DFT results

According to DFT-r2SCAN, substitutional S on the Si site at the Si-terminated NiSi₂(111)/Ta-terminated WC-type TaN(0001) coincidence interface (substitutional at the Si site under greatest compression, 0.88 nm² per solute, 7:12 supercell matching, rotation 10.9°, in-plane strain in TaN of -1% and -1%) (remark: not checked against measurements; an idealized interface, with no sites tried inside the TaN) has a ΔE_seg from a substitutional site in bulk NiSi₂ (negative = attractive) of 0.00 eV.